1. LaGaAl (101̄1) surface in P6̄m2: DFT-r2SCAN surface energy γ 1.03 J m⁻²
2. CuMgNiCoSe₄ in Cmm2: r2SCAN+rVV10 mean atomic volume 19.5 A^3/atom